When rhodium niobium selenide (RhNb3Se6) (P6_322) is calculated with DFT-r2SCAN, the average volume of rhodium atoms by Bader partitioning is 15.6 Å^3, the average volume of niobium atoms by Bader partitioning is 14.4 Å^3 and the average volume of selenium atoms by Bader partitioning is 23.4 Å^3.
We ran DFT-r2SCAN on BaMgIrO6 (P312) and found that its average volume of barium atoms by Bader partitioning is 25.7 Å^3, its average volume of magnesium atoms by Bader partitioning is 4.5 Å^3, its average volume of iridium atoms by Bader partitioning is 9.8 Å^3 and its average volume of oxygen atoms by Bader partitioning is 15.7 Å^3.
When palladium vanadium telluride (PdV2Te6) (C2/m) is calculated with r²SCAN+rVV10, the average volume of palladium atoms by Bader partitioning is 18.1 Å^3, the average volume of vanadium atoms by Bader partitioning is 11.4 Å^3 and the average volume of tellurium atoms by Bader partitioning is 32.1 Å^3.
When cesium manganese iodide (Cs2MnI4) (P2_1/m) is calculated with r²SCAN+U+rVV10, the average volume of cesium atoms by Bader partitioning is 41.3 Å^3, the average volume of manganese atoms by Bader partitioning is 16.1 Å^3 and the average volume of iodine atoms by Bader partitioning is 56.4 Å^3.
We ran DFT-r2SCAN on intermetallic Mg2RuIn (Imm2) and found that its average volume of magnesium atoms by Bader partitioning is 6.0 Å^3, its average volume of ruthenium atoms by Bader partitioning is 31.4 Å^3 and its average volume of indium atoms by Bader partitioning is 26.7 Å^3.
When Pt (R-3m) is calculated with DFT-r2SCAN, the average volume of platinum atoms by Bader partitioning is 15.4 Å^3.
We ran r²SCAN+U on calcium manganese oxide (Ca2Mn2O5) (Ima2) and found that its average volume of calcium atoms by Bader partitioning is 11.6 Å^3, its average volume of manganese atoms by Bader partitioning is 9.2 Å^3 and its average volume of oxygen atoms by Bader partitioning is 13.7 Å^3.
When sodium rhenium bromide (Na2ReBr6) (R-3) is calculated with r²SCAN+rVV10, the average volume of sodium atoms by Bader partitioning is 9.6 Å^3, the average volume of rhenium atoms by Bader partitioning is 15.0 Å^3 and the average volume of bromine atoms by Bader partitioning is 36.7 Å^3.